Q: What does transition-state theory on HSE06-D3(BJ)//r2SCAN+rVV10 give for the reaction N-H* + BuCHCH2 → N-(BuCHCH2·H)* (BuCHCH2 = 1-hexene) on a-Si₃N₄ with 4.3 NH₂/nm² and 4.3 NH/nm² (at a gas pressure of 10 Pa, in a 1.16 nm² simulation cell) (remark: r2SCAN+rVV10 missed its lab check on sticking probabilities; its edge-sharing tetrahedra may be unusually reactive; one patch of a glass that a learned potential made; the slab has a lower form)?
A: The Arrhenius parameter Ea for the rate constant from the adsorbed state at 250 °C is 2.17 eV, the decadic logarithm of the rate coefficient in s⁻¹ for reaction out of the adsorbed state at 250 °C is -10.5, the log10 of the rate constant of the reverse reaction in s⁻¹ at 250 °C is -11.4 and the log10 of the reaction probability at 250 °C is -20.7.

Q: What does transition-state theory on rev-vdW-DF2//r2SCAN+rVV10 give for the reaction O-H* + Hf(NMe2)4 → O-Hf(NMe2)3* + HNMe2 (Hf(NMe2)4 = tetrakis(dimethylamido)hafnium) at a full inhibitor layer of methanesulfonic acid (bound by MeSO3H + OH* → CH3SO3* + H2O; 4.2 per nm²) on amorphous HfO2 with 6.7 OH per nm² (1.19 nm² cell, gas at 10 Pa) (remark: not checked against measurements; a surface atom is drawn up, over an unknown barrier; from a constrained structure, not a true saddle; one patch of a glass that a learned potential made; the top may be a constrained point on the way into the layer; with estimated vibrations)?
A: The Arrhenius parameter Ea for the rate constant from the adsorbed state at 250 °C is 1.32 eV, the decadic logarithm of the rate coefficient in s⁻¹ for reaction out of the adsorbed state at 250 °C is 0.4 and the log10 of the reaction probability at 250 °C is -19.0.

Q: What does transition-state theory on HSE06-D3(BJ)//r2SCAN+rVV10 give for the reaction O-H* + MoCp2H2 → O-MoH2(C5H5)* + CpH (MoCp2H2 = bis(cyclopentadienyl)dihydridomolybdenum) on amorphous WO₃, OH coverage 4.1 nm⁻² (native WOx model) (at a gas pressure of 10 Pa, in a 1.46 nm² simulation cell) (remark: r2SCAN+rVV10 missed its lab check on sticking probabilities; one patch of a glass that a learned potential made)?
A: The Arrhenius parameter Ea for the rate constant from the adsorbed state at 250 °C is 0.90 eV, the decadic logarithm of the rate coefficient in s⁻¹ for reaction out of the adsorbed state at 250 °C is 3.7, the log10 of the rate constant of the reverse reaction in s⁻¹ at 250 °C is 10.7 and the log10 of the reaction probability at 250 °C is -5.6.

Task: estimate the transition-state theory on rev-vdW-DF2//r2SCAN+rVV10 result for the reaction HfCl4 → HfCl3* + Cl* at a full inhibitor layer of pyridine (bound by pyridine → C5H4N* + ½ H2; 4.6 per nm²), less one molecule per cell, on bare molybdenum(110) (at a gas pressure of 10 Pa, in a 1.54 nm² simulation cell) (remark: not checked against measurements; an unconfirmed saddle; the inhibitors move aside, over an unknown barrier; with estimated vibrations).
Answer: Arrhenius parameter Ea for the rate constant from the adsorbed state at 250 °C 0.62 eV, decadic logarithm of the rate coefficient in s⁻¹ for reaction out of the adsorbed state at 250 °C 7.1, log10 of the rate constant of the reverse reaction in s⁻¹ at 250 °C 10.9 and log10 of the one-way (forward) rate per site in s⁻¹ at 250 °C, with no reverse reaction 4.0